First-principles data

compound  case  functional  remark  result
near-interface interstitial H atom in the pseudomorphic Al0.25Ga0.75N-on-GaN(0001) stack  2.5 Å into the Al0.25Ga0.75N from interface 1, the Ga face, (0001), of GaN against Al0.25Ga0.75N, bonded to 1 N at charge +1, bonded to 3 Ga at charge -1  HISS  one site in one model; the same calculation in HSE06 missed its lab check  transition level above valence band of GaN (+1/-1) 3.24 eV
Ga vacancy near the interface of Al2O3 on GaN(0001)  3.4 Å into the GaN from interface 1, the Ga face, (0001), of GaN against Al2O3, at a site bonded to 4 N  TASK  one site in one model; a metastable level in HSE06; not converged with the cell's size; the same calculation in HSE06 missed its lab check  transition level above valence band of GaN (-2/-3) 1.14 eV
N dangling bond (backed by two Si and one Ga) near the interface of Si3N4 on the polar faces of GaN  1.1 Å into the amorphous Si3N4 from interface 1, the Ga face, (0001), of GaN against Si3N4  DFT (r2SCAN)  one site in one model; one charge is only metastable; the glass itself may hold the carrier; the same calculation in HSE06 missed its lab check  transition level above valence band of GaN (+1/0) 0.50 eV
O vacancy near the interface of SiO2 on polar GaN surfaces  1.2 Å into the amorphous SiO2 from interface 1, the Ga face, (0001), of GaN against SiO2, at a site bonded to 1 Ga + 1 Si  DFT (r2SCAN)  one site in one model; the same calculation in HSE06 missed its lab check  transition level above valence band of GaN (+2/0) 1.67 eV